Crystal & Space group & Case & Functional & Remark & Loss of lattice thermal conductivity (LTC) at 300 K [%] & Thermal resistivity increment ΔW (300 K) [m K/kW] \\
\hline
sapphire (aluminum oxide) & - & Sc-for-Al substitution, charge state -1, 1 unpaired electron, free-carrier scattering neglected, defect concentration 1×10²⁰ cm⁻³, directionally averaged & HSE06 (partly with r2SCAN force constants) + T-matrix and Boltzmann transport & the same calculation in r2SCAN missed its lab check on dopants that give free carriers; the defect's scattering is probably a little low; leaves out scattering by the defect's spin or reorientation & 22 & 7.4 \\
wurtzite indium(III) nitride & - & vanadium-for-In substitution, direction-averaged, q = +2, n_def = 1e20 cm⁻³, carrier-phonon scattering not included & r2SCAN + T-matrix and Boltzmann transport & this method missed its lab check on dopants that give free carriers; the defect's scattering is probably a little low; the change in the bonds probably reaches beyond the atoms calculated & 50 & 8.6 \\
rutile stannic oxide & P4₂/mnm & Fe-for-Sn substitution, 1 × 10^20 defects per cm^3, each with charge -1 and 5 unpaired electrons, no scattering by free carriers, mean over crystal directions & PBEsol (partly with r2SCAN force constants) + T-matrix and Boltzmann transport & the same calculation in r2SCAN missed its lab check on dopants that give free carriers; the defect's scattering is probably a little low; leaves out scattering by the defect's spin or reorientation & 7.9 & 2.2 \\
bixbyite indium(III) oxide & - & B-for-In substitution, C2-symmetric In site, q = +3, 1 unpaired electron(s), off-centre B, no free-carrier scattering, 1×10²⁰ cm⁻³ & r2SCAN + T-matrix and Boltzmann transport & this method missed its lab check on dopants that give free carriers; the defect's scattering is probably a little low; leaves out scattering by the defect's spin or reorientation & 28 & 29 \\